Simulation summary

| Formula | System | Theory | Remark | Result |
|---|---|---|---|---|
| thermal ALD cycle Ti(C6H6)2 → purge → SiH3CH3 → purge for Ti5Si3 on the Si/Ti-terminated (0001) surface of Ti5Si3 | doses: 10 Pa for 2 s then 100 Pa for 10 s, with 5 s purges | a mean-field microkinetic model on r2SCAN+rVV10//rev-vdW-DF2 (worse than guessing on published processes) | this model missed its lab check; growth from the precursor alone may be false; the model has no sink for the precursor's carbon, so any that stays limits growth; no growth of Ti5Si3, with solid SiC favoured; that may be false, as this functional puts deposition too far uphill | net GPC (Si, 400 °C) 0.00 atoms/nm²; net GPC (Ti, 400 °C) 0.00 atoms/nm² |
| thermal atomic layer deposition of TiSi2 on the Si-terminated C49-TiSi2(021) surface, indexed with a < c < b, from Ti(CH3)Cl3, followed by SiCl4 and then H2 | doses: 10 Pa for 2 s then 100 Pa for 10 s then 100 Pa for 10 s, with 5 s purges | a mean-field microkinetic model on RPBE//rev-vdW-DF2 (worse than guessing on published processes) | this model missed its lab check; the model has no sink for the precursor's carbon, so any that stays limits growth; no growth of TiSi2; that may be false, as this functional puts deposition too far uphill | net GPC (Si, 400 °C) 0.00 atoms/nm²; net GPC (Ti, 400 °C) 0.00 atoms/nm² |
| ZrBr4/Si2H6 thermal ALD of ZrSi2 on the Si-terminated ZrSi2(021) surface (axes c < a < b) | doses: 10 Pa for 2 s then 100 Pa for 10 s, with 5 s purges | a mean-field microkinetic model on optB88-vdW//rev-vdW-DF2 (worse than guessing on published processes) | this model missed its lab check; some by-products' volatility is assumed; self-limited growth | net GPC (Si, 400 °C) 0.82 atoms/nm²; net GPC (Zr, 400 °C) 0.41 atoms/nm² |